Computed values

We ran GGA-PBEsol on ordered In0.25Al0.75N in P3m1 (at 6 gigapascals) and found that its lattice constant a is 3.172 Å, its lattice constant c is 10.36 Å, its density is 4.632 g/cm³, its mean distance to the nearest neighbour is 1.896 Å, its shortest distance from N to its first shell of neighbours is 1.855 Å and its longest distance from N to its first shell of neighbours is 2.158 Å.
When ZnF2 (tetragonal, P42/mnm) is measured, the density is 4.84 g/cm³. We ran GGA-PBEsol on alpha-PbO2-type zinc difluoride and found that its lattice constant a is 4.677 Å, its lattice constant b is 5.678 Å, its lattice constant c is 5.149 Å, its density is 5.021 g/cm³ and its mean distance to the nearest neighbour is 1.998 Å.
We ran GGA-PBE on ordered Rb0.6Na0.4Br in I4/mmm (at 6 gigapascals) and found that its lattice constant a is 4.374 Å, its lattice constant c is 30.52 Å, its density is 3.993 g/cm³, its mean distance to the nearest neighbour is 2.973 Å, its shortest distance from Na to its first shell of neighbours is 2.812 Å and its longest distance from Na to its first shell of neighbours is 3.098 Å.
We ran PBE+D3(BJ) on HfPtS4 in P2/m (+0.8% biaxial strain in the (001) plane) and found that its lattice constant a is 5.680 Å, its lattice constant b is 3.624 Å, its lattice constant c is 5.860 Å, its density is 6.915 g/cm³, its mean distance to the nearest neighbour is 2.447 Å and its shortest distance from S to its first shell of neighbours is 2.423 Å.
We ran GGA-PBEsol on LiLaMo2O8 in I-4 (at 4 gigapascals) and found that its lattice constant a is 5.197 Å, its lattice constant c is 11.05 Å, its density is 5.184 g/cm³, its mean distance to the nearest neighbour is 1.879 Å, its shortest distance from O to its first shell of neighbours is 1.774 Å and its longest distance from O to its first shell of neighbours is 1.781 Å.
When Sr2ScS3F in I4mm (at 4.5 gigapascals) is calculated with GGA-PBE, the lattice constant a is 4.872 Å, the lattice constant c is 13.53 Å, the density is 3.469 g/cm³, the mean distance to the nearest neighbour is 2.403 Å, the shortest distance from F to its first shell of neighbours is 2.176 Å and the longest distance from F to its first shell of neighbours is 2.398 Å.
We ran GGA-PBE on Pb3CdS4 in R-3m (+3% equibiaxial strain in (0001)) and found that its lattice constant a is 4.283 Å, its lattice constant c is 39.47 Å, its density is 6.849 g/cm³, its mean distance to the nearest neighbour is 2.948 Å, its shortest distance from Pb to its first shell of neighbours is 3.008 Å and its longest distance from Pb to its first shell of neighbours is 3.021 Å.
We ran GGA-PBEsol on MnFeNi6 in P4/mmm (-3% equibiaxial strain in (001)) and found that its lattice constant a is 3.394 Å, its lattice constant c is 7.231 Å, its density is 9.229 g/cm³, its mean distance to the nearest neighbour is 2.400 Å, its shortest distance from Ni to its first shell of neighbours is 2.400 Å and its longest distance from Ni to its first shell of neighbours is 2.497 Å.